formula; space group; system; theory; remark; result
ordered Si₀.₅Sn₀.₂₅Ge₀.₂₅; P2₁/m, no. 11; -; SCAN; doubtful: it includes the strain energy of another functional's geometry; E_mix (ref. SiSn and SiGe, both R3̄m) 26.54 meV/atom
Fe₅Ni₂ (100) surface; C2/m, no. 12; 4.1 Å film; r2SCAN; -; WF 4.6 eV